Computed values

The N_{O}–Si_{Al} pair in rhombohedral AlLaO3 (charge +1, C1 symmetry, atom: the defect's N, with 1 Si, 1 Al and 3 La as neighbours) was studied in r²SCAN, where its single-atom spring constant k_max along the stiffest direction with all other atoms clamped equals 21.9 eV/Å², its second-largest eigenvalue of the single-atom Hessian (all other atoms frozen) equals 11.6 eV/Å² and its minimum principal value of the onsite force-constant tensor Φii (all other atoms clamped) equals 7.99 eV/Å².
The V_{S}–H_{i} pair in molybdenite (MoS2) (space group P63/mmc) (2H polytype, at the measured lattice, charge -1, C3v symmetry, atom: the defect's H, with 3 Mo and 1 S as neighbours) was studied in r²SCAN, where its single-atom spring constant k_max along the stiffest direction with all other atoms clamped equals 4.61 eV/Å², its second-largest eigenvalue of the single-atom Hessian (all other atoms frozen) equals 1.09 eV/Å², its minimum principal value of the onsite force-constant tensor Φii (all other atoms clamped) equals 1.05 eV/Å² and its EZP(H) − EZP(D) in the harmonic approximation equals 40 meV.
Within r²SCAN, N on O's site next to N on O's site in hexagonal La2O3 (space group P-3m1) (charge +4, at a 4-fold site of O, Ci but nearly C2h symmetry, atom: one of the defect's two N, with 1 N and 4 La as neighbours) is found to have a single-atom spring constant k_max along the stiffest direction with all other atoms clamped of 130.8 eV/Å², a second-largest eigenvalue of the single-atom Hessian (all other atoms frozen) of 6.71 eV/Å² and a minimum principal value of the onsite force-constant tensor Φii (all other atoms clamped) of 1.05 eV/Å².
The Mg_{Ti}–H_{i} pair in anatase O2Ti (space group I41/amd) (charge -1, C1 but nearly Cs symmetry, atom: the defect's H, with 1 O as neighbours) was studied in r²SCAN, where its single-atom spring constant k_max along the stiffest direction with all other atoms clamped equals 45.8 eV/Å², its second-largest eigenvalue of the single-atom Hessian (all other atoms frozen) equals 3.20 eV/Å², its minimum principal value of the onsite force-constant tensor Φii (all other atoms clamped) equals 1.67 eV/Å² and its EZP(H) − EZP(D) in the harmonic approximation equals 90 meV.